DFT results

Q: What does r²SCAN give for MnP-type FeAs [Pnma]?
A: The rigidity modulus is 87 GPa and the modulus of elasticity in tension is 200 GPa.